First-principles data

We ran B3PW91 on B7NP6 (I-4m2) (-3.6% uniaxial strain along [001]) and found that its calculated E$_g$ is 1.58 eV.

When unstrained MgSe (zinc blende, F-43m) is measured, the band gap is 4.05 eV (300 K). We ran SCAN0 on rock-salt MgSe ((001)-plane biaxial strain: -2%) and found that its calculated E$_g$ is 3.68 eV.

When ScLiZnAl (F-43m) is calculated with HSE, the calculated E$_g$ is 0.00 eV.

Experiment gives unstrained AlN (wurtzite, P63mc) a band gap of 6.2 eV (298 K). When w-AlN ([1-100]–[11-20] shear strain: +3%) is calculated with TASK, the calculated E$_g$ is 5.98 eV.